CoNi4Te8(01-11) surface (P-3m1), spin-paired calculation / r²SCAN / surface energy σ: 0.39 J/m2
W4V(215) surface (I4/mmm) / r²SCAN / surface energy σ: 3.74 J/m2